First-principles data

## Ba₃Ca₂F₆Sr [C2/m]
r²SCAN results
mean distance from Ca to its 2 nearest neighbours: 2.266 Å
mean distance from Sr to its 2 nearest neighbours: 2.392 Å

## Ag₂BaCa₃Ir₂N₂ [Fmmm]
r²SCAN results
mean distance from Ca to its 2 nearest neighbours: 2.576 Å